Computed values

According to r2SCAN, Sn2Au3Ge2 in C2/m, no. 12 has an electrons per atom (filled shells, Ge 4s) of 1.6, a band centre from the Fermi level (filled shells, Ge 4s) of -8.45 eV, an electrons per atom (filled shells, Ge 4p) of 2.8 and a band centre from the Fermi level (filled shells, Ge 4p) of -3.68 eV.
According to r2SCAN, Na3VO2S2 in Pbca has an electrons per atom (filled shells, V 3d) of 3.3, a band centre from the valence band top (filled shells, V 3d) of -3.08 eV, an electrons per atom (filled shells, O 2p) of 4.9, a band centre from the valence band top (filled shells, O 2p) of -2.94 eV, an electrons per atom (filled shells, S 3p) of 5.0 and a band centre from the valence band top (filled shells, S 3p) of -1.11 eV.